{"compound": "monolayer PtSSe stacked on monolayer HfNBr", "method": "r2SCAN+rVV10 with HSE06 band edges", "remark": "this method failed a lab check: barrier for holes", "E_v(HfNBr) - E_v(PtSSe) [eV]": -1.02}
{"compound": "Hf(0001) grown on cubic ZnS(110)", "method": "r2SCAN+rVV10", "remark": "this method failed a lab check: work of separation", "W_sep [J/m2]": 2.38}